First-principles data

Calculations on SnNi₃S₄ [P4̄3m] with r2SCAN yield a formation enthalpy of -0.09 eV atom⁻¹.

With PBEsol, we obtain for Ba2Sr4N3H3 [C2/m] (+1.5% biaxial strain in the (010) plane) a calculated E_g of 1.73 eV.

With SOGGA, we obtain for CrIr₂Zn [P4/mmm] an elastic stiffness constant C13 of 205.8 GPa, an elastic stiffness constant C33 of 360.0 GPa, an elastic stiffness constant C44 of 155.1 GPa, a VRH Poisson's ratio of 0.283, a longitudinal wave speed c_L in a polycrystal of 5.411 km/s and a shear sound speed (polycrystalline) of 2.976 km/s.

Calculations on AgCuHgSiSe₄ [I4̄] with optPBE-vdW yield a cell volume per atom of 25.4 Å^3/atom.

Calculations on Fe6Mg2SnPb3 [Imm2] (at 9 GPa) with HSEsol yield a calculated E_g of 0.00 eV.

With SCAN+rVV10, we obtain for Na2ScCrO4 [P2/m] a formation enthalpy of -2.79 eV atom⁻¹.

With optB86b-vdW, we obtain for ordered Pd₂AgZn₀.₅Cd₀.₅ [P4/mmm] a formation enthalpy of -0.27 eV atom⁻¹.

With LDA (VWN), we obtain for zinc-blende CdS [F-43m] (+1.5% shear strain between [110] and [001]) a harmonic mean of the directional hole effective masses of 0.237 m0. In experiments on unstrained CdS (phase not stated), the hole mass is 0.8 m_e (weighted average).

Calculations on Mg₄IrPtAl₂ [P6̄m2] with r2SCAN yield a cell volume per atom of 17.5 Å^3/atom.

With PBEsol, we obtain for V5RuGe2 [P-4m2] a N(E) within ~0.2 eV of E_F of 0.546 states/eV per atom.

With mBEEF, we obtain for Sc₂MnRh₃ [P3̄m1] (remark: doubtful: it includes the strain energy of another functional's geometry) a formation enthalpy of -0.93 eV atom⁻¹.

Calculations on Hg₂MgTe₃ [P3̄m1] with PBEsol+D3(BJ) yield a cell volume per atom of 25.8 Å^3/atom.

Calculations on Mo₂VSi₂ [P4/mbm] ((001)-plane biaxial strain: -1.2%) with PBEsol yield a cell volume per atom of 13.6 Å^3/atom.

Calculations on Hf₂NbSe₃Te₃ [P3m1] with r2SCAN+rVV10 yield an a of 3.756 Å, a lattice parameter c of 19.65 Å, a mass density of 7.398 g cm⁻³ and a ⟨d_NN⟩ of 2.739 Å.

Calculations on ordered Cd₀.₅Zn₀.₅S₀.₇₅Te₀.₂₅ [R3m] with PBEsol yield a formation enthalpy of -0.55 eV atom⁻¹.

With HSE12s, we obtain for C₂N₂S₃ [Pnma] (under an applied pressure of 8 GPa) a calculated smallest direct gap of 3.417 eV and a harmonic mean of the directional hole effective masses of 1.571 m0.